compound  symmetry  case  functional  remark  result  observed
RuIrCo3  I4mm  (110) surface, 3.7 Å film  r²SCAN  -  density of states within about 0.2 eV of the Fermi level 1.074 states/eV per atom; spin polarisation near the Fermi level -17.95 %; largest spin moment on one atom 1.951 μB  -
NaAlGe  P4/nmm, #129  V$_{\mathrm{Ge}}^{0}$ defect, cell size N$_{atoms}$ = 24  GGA-PBEsol  -  density of states within about 0.4 eV of the Fermi level 0.217 states/eV per atom  -
ordered Ga$_{1.5}$Al$_{0.5}$O$_3$  Cm, #8  -  GGA-PBE  -  mean distance from Ga to its 4 nearest neighbours 1.905 Å  -
InGa$_6$YN$_8$  P$\bar{4}$2m, #111  Si$_{\mathrm{Ga}}$ defect (site 1 of 3), 1 in every 12 substituted  DFT-LDA  -  calculated widest gap near the Fermi level 1.108 eV; calculated gap between filled and empty levels 0.000 eV  -
rock salt zirconium nitride  Fm$\bar{3}$m, #225  -  GGA-PBE  -  lattice constant a 4.600 Å; density 7.179 g/cm³; mean distance to the nearest neighbour 2.300 Å; shortest distance between two atoms 2.300 Å  a = 4.567 Å (NaCl type), density = 7.3 g/cm³ (cubic, 293 K)
B2NP  P3m1  -  GGA-PBE  -  calculated band gap 0.46 eV  -
HfTaW$_2$O$_8$  P$\bar{1}$, #2  -  GGA-PBEsol  -  density 10.23 g/cm³; mean distance to the nearest neighbour 1.996 Å; lattice constant a 4.925 Å; lattice constant b 5.701 Å; lattice constant c 5.703 Å; mean distance from W to its 6 nearest neighbours 2.015 Å  -
NaCdSb(010) surface  Pnma, #62  4.7-Å-thick slab  r²SCAN  -  electron affinity 3.04 eV  -
ZrNbCN  P4/mmm, #123  -  GGA-PBE  -  formation energy -1.04 eV per atom  -
LiZnPTe$_2$Se$_2$  C2, #5  -  rev-vdW-DF2  -  volume 28.1 Å³ per atom  -
Al2InGaSe4  -  sheet  GGA-PBEsol  doubtful  ionization energy 5.94 eV  -
Co$_3$Pt$_5$GeSi$_7$  Pm, #6  -  r²SCAN  -  density of states within about 0.4 eV of the Fermi level 0.231 states/eV per atom  -
PtNiGeSi(100) surface  Pmn2$_1$, #31  7.1-Å-thick slab  WC  -  density of states within about 0.2 eV of the Fermi level 0.455 states/eV per atom  -
rock salt manganese sulfide  -  P$_{\mathrm{S}}$ defect, 1 in every 16 substituted  GGA-PBE  not the ground state  density of states within about 0.4 eV of the Fermi level 0.556 states/eV per atom; spin polarisation near the Fermi level -13.41 %; net spin moment of the cell 69.06 μB; largest spin moment on one atom 3.969 μB  -
MnRh$_2$O$_4$  I4$_1$/amd, #141  -  HSE  -  calculated widest gap near the Fermi level 2.730 eV; calculated gap between filled and empty levels 2.730 eV; largest spin moment on one atom 4.489 μB  -
LiNb$_2$O$_5$(010) surface  Pmmn, #59  12.1-Å-thick slab  r²SCAN  -  density of states within about 0.2 eV of the Fermi level 0.226 states/eV per atom  -